WC run on (101̄0) trigonal Na₂LiF₃ surface (P3̄m1, no. 164), 5.5 Å thick finished: surface energy per unit area = 0.70 J/m^2